Calculations on a Zn atom (bonded to 4 O; 3.75 Å from the defect) at an O vacancy (charge 0; the missing O was bonded to 1 Ga and 3 Zn; nearest metals Zn at 1.4 Å, Zn at 1.8 Å, Zn at 1.8 Å, Ga at 3.2 Å and Zn at 3.2 Å) in amorphous Ga-Zn-O with Ga:Zn = 1:2 with LAK on r²SCAN geometries (remark: such values missed their lab check; a learned potential made the glass; includes a lasting rearrangement of the glass) yield a ⁶⁷Zn quadrupole coupling constant (C_Q) of 34.3 MHz. Calculations on an ordered monolayer of the sulfonic acid C10H5F17O3S (R-SO3H → RSO3* + ½ H2, R = 1H,1H,2H,2H-perfluorodecyl) on clean Co(0001) with optB88-vdW on rev-vdW-DF2 geometries (remark: this kind of calculation missed its lab check) yield an energetically most favorable coverage on a per-molecule basis (out of 2.72, 3.17 and 3.81) of 3.81 molecules/nm². With LDA on r²SCAN+rVV10 geometries, we obtain for a freestanding ZnO thin film with (10-10) orientation and 6 cation layers derived from the wurtzite structure (P63mc) (2×1 cell, bare, doped with 1 Ca for Zn per 34 Å² cell, dopants in the outermost cation layer) (remark: not checked against measurements) a solution energy (taking up rock-salt CaO and giving off wurtzite ZnO) of 0.110 eV per Ca and a doping-induced shift of the dopant-side vacuum level relative to the far-side vacuum level of -1.96 eV. Calculations on C incorporated on the Si sublattice complexed with C incorporated on the Si sublattice in beta-Si3N4 (P63/m, hexagonal) (net spin 1 μB at charge +1 and 0 μB at charge 0, in a metastable form at charge 0) with DD-r²SCAN (remark: the pair isn't bound at some charges; such values missed their lab check) yield a classical (Franck-Condon) emission energy for radiative electron capture at charge +1 of 3.80 eV, a vertical photoionization energy for electron emission from charge state 0 of 5.96 eV, a vertical photoluminescence energy for hole capture at charge 0 of 1.00 eV and an E_abs for hole photoemission to the valence band from q = +1 (vertical) of 3.15 eV. With RPBE//r²SCAN+rVV10, we obtain for the reaction O-Si(SiCl3)Cl2* + H2O → O-SiCl2(OH)* + SiHCl3 (co-reactant's ligand exchange; following O-H* + Si2Cl6 → O-Si(SiCl3)Cl2* + HCl; the grafted Si is bonded to one O of the surface; SiCl3 = trichlorosilyl) on (101) surface of α-cristobalite SiO2 with 4.9 Q³ silanols per nm² (1.63 nm² cell) (remark: not checked against measurements) an energy of adsorption of the unreacted species (exothermic taken as negative) of -0.41 eV and a ΔE_rxn (separated reactants → separated products, best site found) of -1.41 eV. Calculations on Sn incorporated on the Zn sublattice in wurtzite ZnO (P63mc, hexagonal) (net spin 0 μB at charge +2 and 1 μB at charge +1) with HISS (remark: such values missed their lab check) yield a vertical photoionization energy for electron emission from charge state +1 of 1.10 eV and a vertical photoluminescence energy for hole capture at charge +1 of 2.36 eV. With r²SCAN molecular dynamics, we obtain for the recoil ejection of HfF from the surface of F-bearing amorphous HfO2, rearranged (kick along the outward normal to the group HfF as a whole with ligands that it shared with its neighbours, which has 4 Hf-O, 2 Hf-F and 1 F-Hf bonds to the surface and whose Hf lies 3.49 Å below the highest atom, 1.19 nm² cell at 0 K, one trajectory after a recoil of 26.12 eV, the departing fragment being the kicked atoms with any ligands that hung on them, less any that have broken away) (remark: a learned potential made the glass) a kinetic energy associated with the fragment's normal velocity at 10.21 fs of 23.97 eV, a kinetic energy associated with the fragment's normal velocity at 21.59 fs of 19.62 eV, a kinetic energy associated with the fragment's normal velocity at 33.96 fs of 15.49 eV, a kinetic energy associated with the fragment's normal velocity at 47.51 fs of 12.86 eV, a kinetic energy associated with the fragment's normal velocity at 60.82 fs of 11.39 eV and a kinetic energy associated with the fragment's normal velocity at 77.79 fs of 7.78 eV. Calculations on a Zn atom (bonded to 5 O; 3.17 Å from the defect) at interstitial H (charge -1; as H on metal; nearest metals Ga at 1.6 Å, In at 1.9 Å, Zn at 2.7 Å, Zn at 3.0 Å and Ga at 3.2 Å) in amorphous In-Ga-Zn oxide (In:Ga:Zn = 2:1:3) with r2SCAN meta-GGA (remark: such values missed their lab check; a learned potential made the glass; usually not the lowest form at this charge) yield a ⁶⁷Zn quadrupole coupling constant (C_Q) of 10.2 MHz and an EFG asymmetry parameter η of 0.55. Calculations on an As dangling bond (backed by two Ga and one Al) with added NH2 near the interface of Al2O3 on As-terminated GaAs(001) (1.0 Å into the GaAs from interface 2, the lower As-terminated (001) face of GaAs against Al2O3) with r2SCAN meta-GGA (remark: one site in one model; the site was built around H, so may be tight; a lower structure may be missing; the passivant also bonds to other atoms; includes a wider rearrangement of the stack; not checked against measurements) yield a BE relative to a free NH2 radical (positive = bound), charge state +1 initial and final of 0.37 eV. With r2SCAN meta-GGA, we obtain for Cu substituting for Al at the coincidence interface of Al3Sc(111) with Ru(0001) (substituting for Al 1.1 Å from the interface plane, one solute atom per 0.87 nm², matched at 3:13 surface cells, rotated by 16.1°, Ru strained by 2.7% and 2.7%) (remark: not checked against measurements; an idealized interface, with no sites tried inside the Ru) an E_seg vs. substitutional solute in bulk Al3Sc (E_seg < 0: segregation favored) of 0.25 eV. Calculations on a C atom (in C3H9Si; bonded to 3 H and Si; one of 3 alike) of reacted SiMe3Cl (split into C3H9Si (on Si) and Cl (on Si)) on bare Si(111), with adatoms and rest atoms (2×2) (coverage 0.65 per nm²) with PBEsol ΔSCF on r²SCAN+rVV10 geometries (remark: its lab check passed, but had no case like this; the real surface's full reconstruction is left out; other products may be lower) yield an EB(C 1s) (adsorbate-free surface E_vac = 0, calibrated to one experimental line) of 288.66 eV. With r²SCAN on HSE06 geometries, we obtain for F on O's site in ZrSiO4 (I41/amd) (charge 0, spin 1/2, about Cs symmetry, nucleus: Si with 4 O at 1.63 to 1.64 Å, 3.65 Å from the atom with the most spin) (remark: this charge is never the stable one; the isotropic part lacks core polarization) a ²⁹Si isotropic hf coupling (Axx + Ayy + Azz)/3 of -15.1 MHz and a ²⁹Si anisotropic hyperfine parameter b (with A∥ = a + 2b) of -0.50 MHz.